Simulation summary

compound & space group & system & functional & calculated band gap [eV] & measured \\
\hline
rhombohedral bismuth(III) selenide & R-3m & uniaxial strain ε = -1% along [11-20] & rev-vdW-DF2 & 0.19 & unstrained Bi2Se3 (tetradymite, R-3m): band gap 0.27 eV (298 K) \\
BeZn3Se4 & P-43m & +3% uniaxial strain along [001], other dimensions held & DD-r2SCANH & 3.17 & - \\
H$_{8}$SnSr$_{2}$ & C2/m & (001) in-plane biaxial strain of +1% & HSE06 & 3.12 & - \\
CN$_{3}$Nb$_{2}$Ta$_{2}$ & Cm & uniaxial strain ε = -1% along [100] & MN12-L & 0.00 & - \\
AsIn$_{3}$Se$_{4}$Zn & P1 & - & r2SCAN & 1.26 & - \\
B$_{4}$InNP$_{4}$ & R3m & keeping the GaB$_{4}$NP$_{4}$ lattice & HSE06 & 0.00 & - \\
BaCuBiS3 & P21/m & - & r2SCAN0 & 2.79 & - \\
Sr2MnGe2OS6 & P-421m & spins ferromagnetic & HSE06 & 3.08 & Sr2MnGe2OS6 (tetragonal, P-421m): band gap 3.2 eV \\
Hf4TiS5Se5 & P3m1 & +2% biaxial strain in the (0001) plane, other dimensions held & r2SCAN+rVV10 & 0.36 & - \\
Hf$_{3}$N$_{6}$VZr$_{2}$ & P3m1 & (0001) in-plane biaxial strain of +2% & HISS & 0.00 & - \\
BiDyO$_{6}$Sr$_{2}$ & Fm-3m & external pressure of 4 GPa & PBEsol & 0.00 & - \\
NiCo4Ge2 & R-3m & -1.5% biaxial strain in the (0001) plane & HISS & 0.00 & - \\